DFT results

1. GeSi5 [P3m1]: PBEsol volume 20.4 Å³/atom
2. AlTe (aluminium monotelluride) [Fm-3m]: HSE06 density of states within about 0.2 eV of the Fermi level 0.386 states/eV per atom, mean Fermi velocity 11.20 10⁵ m/s
3. Fe4PtNi [Cmmm], -0.8% isotropic strain within the (001) plane: r2SCAN density of states within about 0.2 eV of the Fermi level 0.757 states/eV per atom, spin polarisation near the Fermi level -63.77 %, largest spin moment on one atom 2.916 μB
4. chalcopyrite cadmium germanium diphosphide [I-42d], +1.6% isotropic strain within the (110) plane: PBEsol onset of strong absorption (10 per μm) 1.650 eV, reflectance at 589 nm 43.55 %, refractive index at 589 nm 4.092, extinction coefficient at 589 nm 1.752, refractive index at 193 nm 1.284, extinction coefficient at 193 nm 2.511 [observed: unstrained CdGeP2 (chalcopyrite, I-42d): refractive index = 3.15 (at 10600 nm)]
5. NaLiInGaS4 [P1]: TM calculated band gap 0.88 eV
6. Z phase (NbCrN), +1% [110] uniaxial strain: HSE06 density of states within about 0.2 eV of the Fermi level 0.276 states/eV per atom
7. CaAu5Si2 [Immm]: PBEsol formation energy -0.36 eV/atom
8. Cs4Au2AsSb [Amm2]: PBEsol hole mass (harmonic mean over directions) 0.926 m_e
9. Cs4Au2PBi [Amm2]: WC electron effective mass 0.27 m_e
10. C4H12F4O2S2Sn2 [P-1], at a pressure of 4.5 GPa: r²SCAN+D3(BJ) longest distance from S to its first shell of neighbours 1.536 Å, change in volume -18.47 %
11. KCuIn2Se4 [I-42m]: HSEsol calculated smallest direct gap 0.683 eV
12. TiNbN2 [P4/mmm], -0.8% isotropic strain within the (001) plane: HSE06 density of states within about 0.2 eV of the Fermi level 0.317 states/eV per atom, mean Fermi velocity 11.23 10⁵ m/s, mean in-plane stress, positive in tension -7.105 GPa
13. MgFe3O4 [Pm-3m], spins parallel: PBEsol density of states within about 0.2 eV of the Fermi level 0.697 states/eV per atom, spin polarisation near the Fermi level -88.37 %, largest spin moment on one atom 3.590 μB
14. CaMg2Hg3O6 [C2/m]: HSE06 calculated smallest direct gap 3.639 eV, hole mass (harmonic mean over directions) 1.243 m_e
15. MoAu4 [C2/m], +2% isotropic strain within the (010) plane: r2SCAN magnetic moment 0.00 μB/atom
16. La3Au2Si4 [C2/m]: vdW-DF-cx volume 22.5 Å³/atom
17. HfZrTi2Nb4Ge4 [Amm2], at a pressure of 8 GPa: r2SCAN longest distance from Zr to its first shell of neighbours 2.714 Å, change in volume -4.633 %
18. V5Cr3 [P4/mmm]: PET-OMat-S (machine-learned potential) lowest optical phonon at the zone centre (negative if imaginary) 38.61 cm⁻¹
19. A15 Cr3Ge: SCAN density of states within about 0.2 eV of the Fermi level 0.701 states/eV per atom
20. MgZn3S4 [P-43m]: r2SCAN bulk modulus 73 GPa
21. RbAuF4 (rubidium tetrafluoroaurate(III)) [P4/mmm]: PBEsol density of states within about 0.2 eV of the Fermi level 0.163 states/eV per atom
22. Ti3ZrC3 [Cmcm]: revTPSS (remark: doubtful: it includes the strain energy of another functional's geometry) formation energy -0.87 eV/atom
23. GeSn6C [Amm2]: PBEsol reflectance at 589 nm 43.87 %, refractive index at 589 nm 4.112, extinction coefficient at 589 nm 1.780, refractive index at 193 nm 0.703, extinction coefficient at 193 nm 2.163
24. BaAl2O4 [P6322], +2.4% uniaxial strain along [0001]: B3PW91 calculated band gap 5.99 eV [observed: unstrained BaAl2O4 (P63): band gap = 5.8 eV (approximate)]